Calculated properties

- Cd2MgTe3 (space group Imm2): HSE06 calculated energy band gap 2.16 eV